DFT results

compound & symmetry & case & functional & result \\
\hline
O3-NaTiO2 & #166 & bands: r2scan, kelvin: 600 & r2SCAN+DMFT on the frontier bands at 600 K, paramagnetic & PM-phase bandgap E_g with the frontier bands treated in DMFT 1.3 eV; long-lived local moment along one axis from paramagnetic DMFT on the frontier bands 1 Bohr magnetons \\
TiSi3C4 & #156 & - & HSE06 & formation energy per atom -0.19 eV per atom \\